DFT results

Compound & Symmetry & System & Theory & Remark & Isotropic ¹¹⁹Sn hyperfine coupling constant A$_{iso}$ [MHz] & Axial component b of the tin-119 hyperfine tensor (A∥ = A$_{iso}$ + 2b) [MHz] \\
\hline
diamond cubic Si & Fd-3m & Sn on Si's site next to interstitial F, charge 0, spin 1/2, about Cs symmetry, nucleus: Sn with 1 F at 2.20 Å and 3 Si at 2.51 Å, part of the defect and with the most spin & DD-PBE0 on HSE06 geometries & this charge is never the stable one; probably depends on the cell's size; the isotropic part lacks core polarization & -884 & -134 \\
rutile SnO$_2$ & P4$_2$/mnm & substitutional C on the O site, charge -1, spin 1/2, about C2v symmetry, nucleus: Sn with 5 O at 2.06 to 2.12 Å and 1 C at 2.08 Å, 2.08 Å from the atom with the most spin, mean of 3 alike & DFT-HSE06 & the isotropic part lacks core polarization & 664 & -13.1 \\
α-quartz SiO$_2$ & - & defect pair of a H interstitial defect and substitutional Sn on the Si site, charge 0, spin 1/2, about C1 symmetry, nucleus: Sn with 3 O at 1.94 to 2.01 Å, part of the defect and with the most spin & DFT-HSE06 & the isotropic part lacks core polarization & -14635 & -274 \\